First-principles data

* Ti-Ir compound TiIr7 in Fm-3m, substitutional rhodium on the iridium site (next to 10 Ir and 2 Ti), 1 in 28: r²SCAN substitution energy -0.04 eV
* Au-Ag-In-Sn compound Au2AgIn2Sn in P-4m2, substitutional germanium on the tin site, 1 in 4: vdW-DF2 (remark: doubtful: it includes the strain energy of another functional's geometry) substitution energy 0.33 eV
* calcium lanthanum silicide (CaLa2Si2) in P4/mbm, substitutional germanium on the silicon site, 1 in 12: SG4 substitution energy -0.27 eV
* tungstenite (WS2) in P6_3/mmc, substitutional lutetium on the tungsten site, 1 in 8: LDA (remark: doubtful: it includes the strain energy of another functional's geometry) substitution energy 1.17 eV